We ran rev-vdW-DF2//r²SCAN+rVV10 on butanoic acid adsorbed on methylated amorphous SiO$_{2}$ with 2.8 × 10¹⁴ Si-CH$_{3}$/cm² and 1.4 × 10¹⁴ OH/cm² (SiOCH model) (1.45 nm² cell) (remark: not checked against measurements; one patch of a glass that a learned potential made; the slab may have a lower form) and found that its molecular adsorption energy (negative if bound) is -0.91 eV.